At the r²SCAN level, an O atom (bonded to 2 Ga and 2 Zn at 1.88 to 2.35 Å) in low-density amorphous structure of InGaZnO$_{4}$ at 4.75 grams per cubic centimetre (defect-free, melt-quenched sample 8) (remark: such values missed their lab check; a learned potential made the glass; the sign means little, as η is near 1) shows a ¹⁷O quadrupolar coupling constant C_Q of 3.51 MHz and an asymmetry η$_{Q}$ of the quadrupole coupling tensor of 0.92.